First-principles data

At the hybrid DFT (HSE06) level, Ti on Si's site in ZrSiO4 in I41/amd (remark: a charge may not be stable; the carriers may be the host's own; this method missed its lab check) shows a most positive stable charge of 2 e.

According to DD-RSH-CAM, Rh on Mo's site in 2H-MoTe2 in P63/mmc (remark: a charge may not be stable; a further charge may be stable) has a most positive stable charge of 1 e.

According to DD-RSH-CAM, Ga on Zn's site in MgZnO2 in Pmc21 (an ordered alloy) (remark: this method missed its lab check) has a most positive stable charge of 1 e and a lowest value of q among the stable charge states of 0.00 e.

According to r2SCAN+rVV10 with HSE06 band edges, tin incorporated on the antimony sublattice in BiSbTe3 in P2/m (ordered phase of the alloy) (remark: this method missed its lab check) has a most positive stable charge of 0.00 e and a lowest value of q among the stable charge states of -1 e.

At the DD-RSH-CAM level, platinum incorporated on the titanium sublattice in rhombohedral BaO3Ti (remark: the carriers may be the host's own; a charge may not be stable; a further charge may be stable) shows a most positive stable charge of 4 e.

According to r2SCAN with HSE06 band edges, interstitial Pt in Si2CN4 in Aea2 (remark: a lower state may be missing; a further charge may be stable) has a most positive stable charge of 2 e.

At the r2SCAN with HSE06 band edges level, an oxygen interstitial defect in ordered AlSb0.125As0.875 in F-43m (ordered phase of the alloy) (remark: a lower state may be missing) shows a most positive stable charge of 1 e and a lowest value of q among the stable charge states of -2 e.

According to DD-RSH-CAM, palladium incorporated on the indium sublattice in ordered In0.125Al0.875N in Cm (ordered phase of the alloy) has a most positive stable charge of 2 e.

At the r2SCAN+rVV10 with HSE06 band edges level, Bi on S's site in 1T-HfS2 in P-3m1 (remark: a further charge may be stable; a charge may not be stable; this method missed its lab check) shows a most positive stable charge of 5 e.

At the hybrid DFT (HSE06) level, tungsten incorporated on the beryllium sublattice in wurtzite BeO in P63mc (remark: a further charge may be stable) shows a most positive stable charge of 4 e and a lowest value of q among the stable charge states of -4 e.

According to DD-RSH-CAM, Ta on Al's site in InAlP2 in P-4m2 has a most positive stable charge of 2 e and a lowest value of q among the stable charge states of -1 e.

According to DD-RSH-CAM, gallium incorporated on the zinc sublattice in ordered ZnSe0.25S0.75 in P-43m (ordered phase of the alloy) (remark: a further charge may be stable; this method missed its lab check) has a most positive stable charge of 1 e and a lowest value of q among the stable charge states of -1 e.

According to r2SCAN with HSE06 band edges, strontium incorporated on the hafnium sublattice in ordered Hf0.5Zr0.5O2 in P-1 (ordered phase of the alloy) (remark: a further charge may be stable) has a most positive stable charge of 0.00 e and a lowest value of q among the stable charge states of -2 e.

According to r2SCAN with HSE06 band edges, a chromium interstitial defect in trigonal FOY (remark: a lower state may be missing; a charge may not be stable; a further charge may be stable; the carriers may be the host's own) has a most positive stable charge of 5 e.

According to hybrid DFT (HSE06), a tantalum interstitial defect in zinc-blende SZn (remark: a lower state may be missing; a charge may not be stable; a further charge may be stable; this method missed its lab check) has a most positive stable charge of 5 e.